Crystal & Space group & System & Method & Remark & Result \\
\hline
TlCrF6 & R-3 & neutral Xe interstitial, 32-atom cell & TASK & - & net spin moment of the cell 12 μB; largest spin moment on one atom 3.007 μB \\
Au₈ZnAl₂ (001) surface & No. 2 & 19.8 Å thin film & HSE06 & - & calculated band gap 0.0 eV \\
Hf₄SnC₂Se & No. 187 & - & HSE06 & doubtful: it includes the strain energy of another functional's geometry & formation energy -1.1 eV per atom \\
NbFeGe & No. 62 & - & vdW-DF & - & calculated band gap 0.0 eV \\